DFT results

With hybrid DFT (HSE06), we obtain for ordered Al₀.₅Ga₀.₅P₀.₅As₀.₅ in I4̄m2, #119 (remark: doubtful: it includes the strain energy of another functional's geometry) a ΔH_mix relative to Al₂PAs (P4/mmm) and Ga₂PAs (P4/mmm) of 4.498 meV per atom.